Within AM05, the (0001) surface plane of CaPd3Au2 (space group R-3m) (21.0 Å film) (remark: doubtful: it includes the strain energy of another functional's geometry) is found to have a surface energy σ of 1.19 J m⁻².